Within HSE06-D3//r2SCAN+rVV10, COS adsorbed on α-cristobalite SiO2(101) with 2.4 OSiMe3 and 2.4 OH per nm² (coverage 0.61 per nm², intact) (remark: not checked against measurements; one of several forms of this termination; at best metastable, as a reacted form is lower in r2SCAN+rVV10) is found to have an adsorption energy, negative when adsorption is favourable of -0.39 eV.